Calculated properties

Task: estimate the r²SCAN on r²SCAN+rVV10 geometries result for a surface O atom (bonded to 3 Al; accepting an H bond from O; 3.0 Å below the adsorbate-free surface's top heavy atom) beside intact adsorbed BH3 on amorphous Al2O3 with a surface OH density of 7.2 nm⁻² (areal coverage of 0.90 per square nanometer) (remark: one small patch, and a learned potential made the glass; the surface is metastable, as it has a lower form; a bond of the surface opens).
Answer: ground-state partial charge on O from Bader analysis -1.64 e and final-state partial charge on O from Bader analysis, including the charge of the core hole -0.94 e

Task: estimate the r²SCAN result for an oxygen monovacancy adjacent to a tin-on-silicon substitution in quartz (SiO2) (space group P3221) (charge 0, atom: O with 1 Si at 1.60 Å and 1 Sn at 1.97 Å, 2.0 Å from the defect).
Answer: ground-state q_Bader(O) -1.45 e and shift in the QTAIM atomic charge of O from its value in the defect-free crystal 0.17 e

Task: estimate the r²SCAN result for hydrogen at an interstitial site adjacent to a nitrogen-on-oxygen substitution in monoclinic HfO2 (space group P21/c) (0 charge state, on the oxygen site with 3 hafnium neighbors between 2.04 and 2.14 Å).
Answer: Bader charge of one O atom 3.0 Å from the defect center -1.36 e, average net Bader charge of 2 hafnium atoms at a distance of 3.2 Å from the defect centre 2.65 e, Bader charge of one O atom 3.2 Å from the defect center -1.29 e, Bader charge of one O atom 3.3 Å from the defect center -1.29 e and Bader charge of one O atom 3.5 Å from the defect center -1.35 e

Task: estimate the r²SCAN on r²SCAN+rVV10 geometries result for an O atom (in C9H17N2O3Zr; bonded to O and C; one of 2 alike) of the adsorbed product of the step O-Zr(C5H5)(NMe2)2* + O3 → O-Zr(NMe2)2(C5H5O3)* (earlier: ZrCp(NMe2)3 binds at O-H and loses NMe2 as HNMe2) on hydroxylated monoclinic ZrO2(-111) surface (4.5 bridging OH/nm²) (areal coverage of 0.75 per square nanometer) (remark: the product may have lower forms).
Answer: ground-state partial charge on O from Bader analysis -0.53 e

Task: estimate the r²SCAN on r²SCAN+rVV10 geometries result for a surface O atom (bonded to H, Zn, In and Ga; donating an H bond to O; 1.9 Å below the adsorbate-free surface's top heavy atom) beside reacted H2O (split into OH (on Ga and In) and H (on O)) on bare amorphous InGaZnO4 substrate (areal coverage of 0.86 per square nanometer) (remark: one small patch, and a learned potential made the glass; other products may be lower).
Answer: ground-state partial charge on O from Bader analysis -1.40 e and final-state partial charge on O from Bader analysis, including the charge of the core hole -0.90 e

Q: What does r²SCAN on r²SCAN+rVV10 geometries give for an O atom (bonded to S, and to Ru of the surface) of intact adsorbed SOCl2 on bare RuAl(110) surface (areal coverage of 1.00 per square nanometer) (remark: partly dissociated, with a bond stretched by over 18%; at best metastable, as a reacted form is lower)?
A: The ground-state partial charge on O from Bader analysis is -1.13 e, the final-state partial charge on O from Bader analysis, including the charge of the core hole is -0.75 e and the number of electrons gained by the adsorbate on core-hole formation from Bader analysis, which overestimates the charge transfer is 0.71.

Q: What does r²SCAN give for an O atom (bonded to 3 W at 2.00 to 2.12 Å; 1.1 Å outside the electrode's outer plane) in a stack of amorphous SiO2 between W(110) electrodes with 1.8 more O per nm² (remark: one small model of the interface; the stack has a lower, rebuilt form)?
A: The Bader partial charge q of oxygen (ground state) is -1.16 e.

Task: estimate the r²SCAN on r²SCAN+rVV10 geometries result for a surface O atom (bonded to 3 Mo, and to Mo of the adsorbate; level with the adsorbate-free surface's top heavy atom; one of 2 alike) beside reacted MoOCl4 (split into Cl3MoO (on Mo and O) and Cl (on Mo)) on Mo(110)-(2×1) with 0.5 ML of O in threefold hollow sites (areal coverage of 0.89 per square nanometer) (remark: other products may be lower).
Answer: ground-state partial charge on O from Bader analysis -1.16 e, final-state partial charge on O from Bader analysis, including the charge of the core hole -0.79 e and CLS_max − CLS_min for O 1s over like atoms (initial state) 0.34 eV